| Crystal | Space group | Case | Functional | Remark | Result |
|---|---|---|---|---|---|
| HfZrO4 | Pc | interstitial H next to interstitial H, polar orthorhombic phase, Hf and Zr in alternate (001) planes, charge -1, spin 1/2, about C1 symmetry | DD-PBE0 on HSE06 geometries | this charge is never the stable one | total hydrogen spin population 0.30 electrons; total hafnium spin population 0.04 electrons; total oxygen spin population 0.20 electrons; total zirconium spin population 0.46 electrons |
| Ce(C4H4O6)(H2O)6²⁺ (aq) | - | square antiprismatic, singlet, ligand bound by 1 alcohol O and 1 carboxyl O, protonated at alcohol O and carboxyl O; ligand, in any protonation state: L-tartrate | B3LYP-D4/C-PCM with no outer waters | - | highest vibrational wavenumber in the harmonic approximation 3827 cm-1 |
| the gas-phase dissociative electron attachment e⁻ + CoI(CO) → CoI⁻ + CO | - | - | r2SCAN-D4//ωB97X-D3(BJ) | not checked against measurements; a ground state's spin is unsure | minimum energy thermochemically required for the reaction at 0 K 0.57 eV |
| dissociation of adsorbed CCHCHCO into adsorbed CCHCHC and O on Rh(111) | - | - | harmonic transition-state theory on optB88-vdW//rev-vdW-DF2 | the same calculation in rev-vdW-DF2 missed its lab check on barriers | log10(k1/s⁻¹), forward step, T = 200 °C -3.9; log10(k1/s⁻¹), forward step, T = 300 °C -0.8; log10(k1/s⁻¹), forward step, T = 400 °C 1.3; log10 of the reverse reaction rate per site in s⁻¹ at unit coverages and 300 °C -0.7 |
| amorphous SiO2 with 4.1 OH per 100 Å² of surface | - | reaction [C2H5O]* + MoOCl4 → Cl* + [C2H5O]MoOCl3 at a full inhibitor layer of ethanol (bound by EtOH + OH* → C2H5O* + H2O; 3.4 per nm²), 1.45 nm² cell, gas at 10 Pa | transition-state theory on HSE06-D3(BJ)//r2SCAN+rVV10 | not checked against measurements; an unconfirmed saddle; one patch of a glass that a learned potential made; the slab has a lower form; with estimated vibrations | Arrhenius activation energy for reaction from the adsorbed state (400 °C) 1.14 eV; log10 of the forward rate constant from the adsorbed state (s⁻¹) at 400 °C 3.1; log10 of the back-reaction rate constant in s⁻¹ at 400 °C 5.1; log10 γ (γ = reaction probability per collision) at 400 °C -8.6 |
| Rh2Al9 | P21/c | r2SCAN structure, axes a < b < c | PBEsol + Boltzmann transport with a constant mean free path | the same calculation in r2SCAN missed its lab check | apparent carrier concentration from the magnitude of the mean Hall coefficient at 295 K 1.30 ×10²² cm⁻³; Hall-effect mobility at 295 K per nm of carrier mean free path 1.90 cm2/V·s |
| substrate-free TiO2 film (tetragonal rutile, P42/mnm) with (100) orientation and 6 layers of cations | - | 2×2 cell, with 3 H2O taken up on each face per 54 Å² cell | r2SCAN on r2SCAN+rVV10 geometries | not checked against measurements; sensitive to the arrangement of H | magnitude of the vacuum-level step across the film 0.00 eV |
| H2S adsorbed on bare hexagonal La2O3(0001) | - | coverage 0.83 per nm², intact | RPBE-D3//r2SCAN+rVV10 | not checked against measurements; at best metastable, as a reacted form is lower in r2SCAN+rVV10 | electronic adsorption energy ΔE_ads, exothermic negative -0.36 eV |
| a-InZnO (In:Zn = 2:1) | - | Zn atom (neighbours O at 1.85, 1.92, 2.01 and 2.48 Å; nearest metal Zn at 2.98 Å; 1.92 Å from the defect) at an O vacancy (charge +2; the missing O was bonded to 3 In and 1 Zn; nearest metals Zn at 1.9 Å, In at 2.3 Å, In at 2.6 Å, In at 2.7 Å and In at 3.2 Å) | r2SCAN ΔSCF | not checked against measurements; a learned potential made the glass; without the cell's charged background, about 0.2 eV higher per unit of positive charge | XPS chemical shift ΔEb of the Zn 2p level relative to its mean in the defect-free film 0.54 eV |
| zinc-blende Si0.5Ge0.5 | F-43m, no. 216 | F in an interstitial position (F(i)), an ordered alloy, charge 0, spin 1/2, about Cs symmetry, nucleus: Si with 4 Ge at 2.36 to 2.40 Å, 2.36 Å from the atom with the most spin, mean of 3 alike | PBEsol on HSE06 geometries | this charge is never the stable one | atomic spin population (Voronoi partitioning) 0.043 electrons |
| gas-phase reaction Fe(tfac)2 → Fe(tfac) + tfac | - | tfac: trifluoroacetylacetonato | ωB97M(2)//PBE0-D3(BJ) | not checked against measurements; a ground state's spin is unsure | bond dissociation enthalpy (BDE) at 298 K 487.8 kJ mol⁻¹ |
| CaF2 | Fm-3m | vacancy of Ca next to interstitial H, in its lowest form at each charge | HSEsol | not checked against measurements | relaxation volume in charge state -1 with the Fermi level at the valence band maximum 9.4 Å³; V_rel (q = -1, EF = CBM) -1.7 Å³; lowest (most negative or least positive) strain derivative of the formation energy among defect orientations, (001) biaxial tension, charge state -1, Fermi level at the valence band maximum -109 meV/%; largest (most positive) strain derivative of the formation energy among defect orientations, (001) biaxial tension, charge state -1, Fermi level at the valence band maximum -61 meV/%; strain sensitivity of the defect formation energy under [110] uniaxial tensile stress, signed minimum over orientations (q = -1, Fermi level at VBM) -33 meV/%; maximum strain derivative of the defect formation energy over orientations, uniaxial tension along [110], charge state -1, Fermi level at the VBM -16 meV/% |
| slab model of the monoclinic ZrO2 (110) surface (P21/c, free-standing, 8 cation layers) | - | with 3 NH3 taken up on each face per 39 Å² cell | one-shot HSE06 on r2SCAN+rVV10 orbitals and geometries | not checked against measurements; some molecules are loosely bound and turn easily; sensitive to the arrangement of H; the k-mesh can miss a band edge | electron affinity measured from the bulk EC to the mean of the two surface vacuum levels 0.97 eV |
| a single Pt adatom on Ru(0001), with a full layer of H in fcc hollows | - | - | RPBE | the same calculation in r2SCAN+rVV10 missed its lab check on metal adatoms; the adatom is metastable, as it's lower once it enters or rearranges the surface | adatom adsorption energy, E_ads = E(slab+atom) − E(slab) − E(atom) -3.336 eV |
| one Cl atom replacing one O atom in a-Ga2O3 | - | at an O site originally bonded to Ga at 1.86 Å, Ga at 1.94 Å, Ga at 2.05 Å, Ga at 2.08 Å, Fermi level at the conduction band minimum, against ½Cl2 and ½O2 | DD-PBE0 | a learned potential made the glass; not checked against measurements; one site in one model; the ion has left its site, so it's more like an interstitial near a neutral vacancy; includes a lasting rearrangement of the glass | defect formation energy E^f[X^q] for q = -1 2.59 eV |
| amorphous InGaZnO4 (cooled at 270 K/ps) | - | In atom (with a share of the trapped electrons; neighbours O at 2.19, 2.21, 2.31 and 2.31 Å; nearest metal In at 2.83 Å; 3.45 Å from the defect) at interstitial H (charge -1; as a hydroxyl; nearest metals Ga at 2.5 Å, In at 2.7 Å, Zn at 3.0 Å, In at 3.4 Å and In at 3.5 Å) | LAK ΔSCF on r2SCAN geometries | not checked against measurements; a learned potential made the glass; it may ionize in a larger cell; metals trap two of the electrons, and in HSE06 such forms are almost never as stable as charge +1; without the cell's charged background, about 0.2 eV higher per unit of positive charge | XPS chemical shift ΔEb of the In 3d level relative to its mean in the defect-free film -0.71 eV |
| Ar + W system (two neutral atoms in free space) | - | lowest electronic state found, head-on collision, by centre-of-mass energy | scalar-relativistic MP2 | not checked against measurements; lacks spin-orbit coupling, which matters here | internuclear separation at closest approach for E = 1 eV 2.317 Å; internuclear separation at closest approach for E = 3 eV 1.979 Å; internuclear separation at closest approach for E = 10 eV 1.649 Å; internuclear separation at closest approach for E = 30 eV 1.377 Å; internuclear separation at closest approach for E = 100 eV 1.078 Å |
| gas-phase reaction AsH2(SMe) → AsH2 + SMe | - | - | ωB97M-V//PBE0-D3(BJ) | not checked against measurements | bond dissociation enthalpy (BDE) at 298 K 237.1 kJ mol⁻¹; Gibbs free energy of reaction at 298 K and 1 bar 191 kJ mol⁻¹; Gibbs free energy of reaction at 500 K and 1 bar 159 kJ mol⁻¹; Gibbs free energy of reaction at 700 K and 1 bar 128 kJ mol⁻¹ |
| otherwise hydrogen-terminated silicon (001)-(2×1) with one tin atom just below the adsorption site | - | reaction SiHCl3(g) → SiHCl2* + Cl* (dissociative adsorption) at the two atoms of one dimer (bare Si and bare Si), 2.36 nm² cell | transition-state theory on HSE06-D3(BJ)//r2SCAN+rVV10 | r2SCAN+rVV10 missed its lab check on barriers | log10 of the rate in s⁻¹ per unoccupied site for gas-phase reactant at 1 Torr crossing the barrier at 400 °C 3.5; log10 of the rate in s⁻¹ per unoccupied site for gas-phase reactant at 1 Torr crossing the barrier at 600 °C 3.0; log10 of the rate in s⁻¹ per unoccupied site for gas-phase reactant at 1 Torr crossing the barrier at 800 °C 2.8; log10 of the rate in s⁻¹ per unoccupied site for gas-phase reactant at 1 Torr crossing the barrier at 1000 °C 2.6; log10 of the rate constant in s⁻¹ from the adsorbed state at 400 °C 10.7; log10 of the rate constant in s⁻¹ from the adsorbed state at 600 °C 10.9 |
| reaction Ni(CH2CHCH2)Cp(g) + SiH2Cl2(g) → NiSi(s) + 8/5 CpH(g) + 1/5 H2(g) + 2 HCl(g) | - | - | rev-vdW-DF2 | this method missed its lab check, putting depositions too far uphill | ΔE_elec of reaction 0.17 eV; ΔG_rxn (200 °C, each gas at 1 bar) -0.99 eV; ΔG_rxn (300 °C, each gas at 1 bar) -1.21 eV; ΔG_rxn (400 °C, each gas at 1 bar) -1.42 eV |
| Cu2O | Pn-3m | - | optB88-vdW//rev-vdW-DF2 | not checked against measurements | harmonic-phonon reaction enthalpy for formation from solid Cu and O2 gas (298 K, 1 bar) -0.527 eV atom⁻¹ |
| wurtzite AlN | P63mc | interstitial H next to interstitial H, in its lowest form at each charge | DD-r2SCAN | not checked against measurements | relaxation volume ΔV_rel of the 0 charge state 4.6 Å³; slope of the defect formation energy versus biaxial strain in the (001) plane (tensile positive) for charge state 0 -84 meV/%; strain derivative of the defect formation energy under uniaxial tension along [100], charge state 0 -30 meV/% |
| interstitial oxygen just below the silicon-terminated (111) surface of C54-phase TiSi2 | - | axes a < b < c, 1.5 O atoms/nm², most stable site up to 2.15 Å deep | r2SCAN+rVV10 on rescaled rev-vdW-DF2 geometries | the same calculation in rev-vdW-DF2 missed its lab check on pure metals; the clean surface is partly reconstructed | absorption energy E_abs (O from gaseous H2O minus H2, negative values exothermic) 0.65 eV; energy referenced to oxygen adsorbed on the surface 1.82 eV |
| amorphous In-Ga-Zn oxide (In:Ga:Zn = 1:3:6) | - | O atom (bonded to 1 In, 1 Ga and 1 Zn; 2.75 Å from the defect) at an O vacancy holding two H (charge +2; as one H on metal and a hydroxyl; the missing O was bonded to 1 In, 1 Ga and 2 Zn; nearest metals Ga at 1.9 Å, Zn at 2.0 Å, Zn at 2.2 Å, In at 3.1 Å and Ga at 3.5 Å) | r2SCAN | not checked against measurements; a learned potential made the glass; without the cell's charged background, about 0.2 eV higher per unit of positive charge; with the core hole its sign may differ | initial-state oxygen 1s core-electron binding energy minus its mean value in the film without defects 0.12 eV; ΔEB(O 1s, initial state) with respect to the same site in the defect-free cell 0.13 eV |